At the PBE+D4 level, AlInSb2 [P-4m2] shows a bulk modulus of 49 GPa.
According to GGA-PBE, MgCd2Zn3O6 [C2, No. 5] has a bulk modulus of 112 GPa.
At the PBE+D3 level, Se [Pm-3m, No. 221] shows a bulk modulus of 78 GPa. Experiment gives Se (hexagonal, P3121) a bulk modulus of 9.1 GPa (298 K).
At the PET-OMAD-S (machine-learned potential) level, Mg2ZnCd3SSe5 [P3m1, No. 156] shows a bulk modulus of 51 GPa.
At the GGA-PBE level, ordered Sn0.5Ge0.5Se0.25Te0.75 [Cm, No. 8] shows a bulk modulus of 30 GPa.
At the MACE-MPA-0 (machine-learned potential) level, Si6C4SnGe [P1] shows a bulk modulus of 130 GPa.
According to PET-OMAD-S (machine-learned potential), Y2Sc3InN6 [Cm] has a bulk modulus of 177 GPa.
According to GGA-PBE, Li3PS2Se2 [Fmm2, No. 42] has a bulk modulus of 31 GPa.
According to PET-OMat-S+D3(BJ) (machine-learned potential), ordered In0.2Ga0.8As0.8P0.2 [I-4, No. 82] has a bulk modulus of 65 GPa.
According to PBE+D3(BJ), HfZr3P4I4 [P3m1] has a bulk modulus of 33 GPa.
At the PBE+D3(BJ) level, BiSbBr6 [C2, No. 5] shows a bulk modulus of 11 GPa.
At the GGA-PBEsol level, Sn2GeSeTe2 [P3m1] shows a bulk modulus of 43 GPa.
According to MACE-MPA-0 (machine-learned potential), Mg9ZnCd2O12 [C2/m, No. 12] has a bulk modulus of 146 GPa.
At the rigid-ion Morse (force field) level, cubic BaSnO3 [Pm-3m] shows a bulk modulus of 154 GPa. When BaSnO3 (Pm-3m) is measured, the bulk modulus is 146 GPa (cubic, ceramic).
At the GGA-PBE level, Li2Ag2SO [Immm, No. 71] shows a bulk modulus of 46 GPa.
According to PET-MAD-S 1.6 (machine-learned potential), Hg5S4Te [I-4m2] has a bulk modulus of 50 GPa.